First-principles data

Al3GaTe2SeS, sheet
functional: HSE
remark: doubtful: it includes the strain energy of another functional's geometry
ΔE_mix vs. isostructural 2D Al4Te2SeS and 2D Ga4Te2SeS: 11.06 meV per atom